Calculated properties

hydroxylated w-ZnO(0001) with a bridging OH coverage of 5.6 nm⁻², surface Zn atom (bonded to 3 O, and to N of the adsorbate; 1.2 Å below the adsorbate-free surface's top heavy atom; one of 2 alike) beside the adsorbed product of the step O-H* + Sn(tBu)(NMe2)3 → O-Sn(tBu)(NMe2)2* + HNMe2, areal coverage of 0.92 per square nanometer / PBEsol ΔSCF on r²SCAN+rVV10 geometries (remark: its lab check passed, but had no case like this; the slab has an unscreened polarization field; the slab's own field lowers the top's lines by roughly 0.2 eV against the substrate's; its calibration, in a metal, may not carry over; the product may have lower forms) / binding energy Eb of the zinc 2p3/2 level with respect to the vacuum level of the surface without adsorbates (calibrated to one measured line) 1024.13 eV